First-principles data

## Cs2ZnSi (space group Cmcm, #63), (010) face, 11.6 Å thick film
r2SCAN meta-GGA results
surface energy γ: 0.4 J m-2

## Mg2V3O8 (space group C2/m), (100) surface, 9.8 Å film
HSE06 hybrid DFT results
remark: doubtful: the cell isn't fully relaxed
surface energy γ: 0.9 J m-2

## CsRbBr2F2 (space group I4mm), (100) surface, 6.2 Å film
HSEsol+SOC results
remark: doubtful: it includes the strain energy of another functional's geometry
surface energy γ: 0.3 J m-2

## Ni3Sn2Sb (space group Cmcm, #63), (110) face, 5.9 Å thick film
DFT-LDA results
remark: doubtful: it includes the strain energy of another functional's geometry
surface energy γ: 1.4 J m-2

## SrMgPd2Ga (space group I-4m2), (100) surface, 6.3 Å film
HSE06 hybrid DFT results
remark: doubtful: it includes the strain energy of another functional's geometry
surface energy γ: 0.9 J m-2

## Sc4CSn2 (space group I4/mmm, #139), (001) face, 22.2 Å thick film
DFT-LDA results
remark: doubtful: it includes the strain energy of another functional's geometry
surface energy γ: 0.8 J m-2

## Cu8Se (space group I4/mmm, #139), (100) face, 15.6 Å thick film
PET-MAD-S 1.6 (machine-learned potential) results
surface energy γ: 1.1 J m-2

## MgBeSe2 (space group I-42d, #122), (110) face, 6.0 Å thick film
MS1 results
remark: doubtful: it includes the strain energy of another functional's geometry
surface energy γ: 0.5 J m-2

## CaRuRhC2 (space group I-4m2, #119), (100) face, 7.4 Å thick film
PET-OMAD-S (machine-learned potential) results
surface energy γ: 1.5 J m-2

## TaNb10 (space group C2/m, #12), (001) face, 14.1 Å thick film
HSE12s results
remark: doubtful: it includes the strain energy of another functional's geometry
surface energy γ: 2.4 J m-2

## CdHg2Te3 (space group F222), (110) surface, 4.5 Å film
HSE06 hybrid DFT results
remark: doubtful: it includes the strain energy of another functional's geometry
surface energy γ: 0.1 J m-2

## Y2Ti2O5S2 (space group I4/mmm, #139), (101) face, 11.1 Å thick film
r2SCAN meta-GGA results
surface energy γ: 1.1 J m-2

## Pd4Ag5 (space group I4/mmm, #139), (001) face, 4.0 Å thick film
SOGGA results
remark: doubtful: it includes the strain energy of another functional's geometry
surface energy γ: 1.6 J m-2

## WCuAl (space group P3_112, #151), (0001) face, 4.2 Å thick film
PET-MAD-S 1.6 (machine-learned potential) results
surface energy γ: 1.7 J m-2

## TlTaSe3 (space group Pnma), (010) surface, 5.4 Å film
DFT (PBEsol) results
surface energy γ: 0.4 J m-2

## BaAg2Al (space group R-3m, #166), (11-20) face, 11.4 Å thick film
HSE06 hybrid DFT results
remark: doubtful: it includes the strain energy of another functional's geometry
surface energy γ: 0.8 J m-2

## MgY2Te4 (space group C2/m, #12), (110) face, 12.2 Å thick film
BEEF-vdW results
remark: doubtful: it includes the strain energy of another functional's geometry
surface energy γ: 0.5 J m-2

## Ta2NbRu (space group Fm-3m, #225), (110) face, 11.3 Å thick film
HISS+SOC results
remark: doubtful: it includes the strain energy of another functional's geometry
surface energy γ: 2.9 J m-2

## FeZn2 (space group Cmcm, #63), (001) face, 12.6 Å thick film
r2SCAN meta-GGA results
surface energy γ: 1.4 J m-2

## VN (space group I4_1md, #109), (110) face, 4.7 Å thick film
SevenNet-0 (machine-learned potential) results
surface energy γ: 2.3 J m-2

## GaS (space group Pnnm), (010) surface, 9.3 Å film
r2SCAN meta-GGA results
surface energy γ: 1.1 J m-2

## Pd4Cu5 (space group Immm, #71), (001) face, 10.6 Å thick film
DFT (PBEsol) results
surface energy γ: 1.9 J m-2

## La6NiSn2 (space group Fm-3m), (111) surface, 11.7 Å film
DFT (PBEsol) results
surface energy γ: 0.7 J m-2

## V9Mo (space group C2/m, #12), (110) face, 8.0 Å thick film
r²SCAN-L results
remark: doubtful: it includes the strain energy of another functional's geometry
surface energy γ: 2.8 J m-2

## MgScRhZn (space group F-43m), (110) surface, 11.3 Å film
DFT (PBEsol) results
surface energy γ: 1.4 J m-2

## YNi2Zn4 (space group P4_2/mnm, #136), (001) face, 8.0 Å thick film
DFT-LDA results
remark: doubtful: it includes the strain energy of another functional's geometry
surface energy γ: 2.0 J m-2

## IrSbS (space group Pca21), (010) surface, 6.0 Å film
DFT (PBEsol) results
surface energy γ: 1.6 J m-2

## Y6PtZn5 (space group Cmmm, #65), (010) face, 22.3 Å thick film
r²SCAN+SOC results
remark: doubtful: it includes the strain energy of another functional's geometry
surface energy γ: 1.2 J m-2

## Cd2Hg2STe3 (space group R3m, #160), (11-20) face, 6.7 Å thick film
PET-MAD-S 1.6 (machine-learned potential) results
surface energy γ: 0.2 J m-2

## CdZn4Se2Te3 (space group R3m, #160), (11-20) face, 8.4 Å thick film
r²SCAN+SOC results
remark: doubtful: it includes the strain energy of another functional's geometry
surface energy γ: 0.2 J m-2

## zinc-blende BP (space group F-43m), (110) surface, 9.6 Å film
r²SCAN+rVV10 results
remark: doubtful: it includes the strain energy of another functional's geometry
surface energy γ: 2.3 J m-2

## Mg3TaPd4 (space group P4/mmm), (110) surface, 8.3 Å film
HSE06 hybrid DFT results
remark: doubtful: it includes the strain energy of another functional's geometry
surface energy γ: 1.4 J m-2